Simulation summary

Q: What does r2SCAN give for W2GaNaO8 (P2/c, No. 13)?
A: The calculated lowest direct bandgap is 3.70 eV and the calculated band gap including spin-orbit coupling is 3.58 eV.

Q: What does r2SCAN give for Ga4Pd7Ca3 (C2/m, No. 12)?
A: The resistivity–mean free path product along the worst axis is 45.2 ×10⁻¹⁶ Ω m².

Q: What does r2SCAN give for Fe17Pr2C3 (R-3m, No. 166)?
A: The average Bader volume per Pr atom is 18.1 Å³, the average Bader volume per Fe atom is 12.7 Å³ and the average Bader volume per C atom is 10.5 Å³.

Q: What does r2SCAN give for CoSn4 (Ccce)?
A: The calculated density is 7.92 g/cc.

Task: estimate the r²SCAN+rVV10 result for C10H15NO2 (P-1, No. 2).
Answer: energy offset between the first and second valence bands 0.14 eV

Task: estimate the r²SCAN+rVV10 result for MnLa3Se6 (Cmc2_1, No. 36).
Answer: average Bader volume per La atom 22.1 Å³, average Bader volume per Mn atom 14.9 Å³ and average Bader volume per Se atom 35.0 Å³

Q: What does r2SCAN give for Ca3Pd3Tl2Pb (Amm2)?
A: The imaginary part of the dielectric constant due to interband transitions at 0.5 eV is 68, the imaginary part of the dielectric constant due to interband transitions at 0.75 eV is 53, the imaginary part of the dielectric constant due to interband transitions at 1 eV is 40, the imaginary part of the dielectric constant due to interband transitions at 1.25 eV is 29, the imaginary part of the dielectric constant due to interband transitions at 1.5 eV is 24 and the imaginary part of the dielectric constant due to interband transitions at 2 eV is 16.

Q: What does r2SCAN give for Ag5SbSe4 (Cmc2_1, No. 36)?
A: The number of electrons in occupied 4d states per Ag atom is 9.9, the VBM-referenced center of mass of the occupied Ag 4d partial DOS is -3.87 eV, the number of electrons in occupied 5s states per Sb atom is 1.8, the VBM-referenced center of mass of the occupied Sb 5s partial DOS is -9.16 eV, the number of electrons in occupied 5p states per Sb atom is 2.6 and the number of electrons in occupied 4p states per Se atom is 4.7.